Calculated properties

[PET-MAD-S 1.6 (machine-learned potential)] Nb3C2P (P63/mmc): C44 = 168.3 GPa, Voigt-Reuss-Hill Poisson ratio ν_VRH = 0.254, aggregate compressional wave velocity V_P = 7.407 km s⁻¹, polycrystalline shear wave velocity = 4.256 km s⁻¹, elastic Debye temperature θ_D = 600.1 K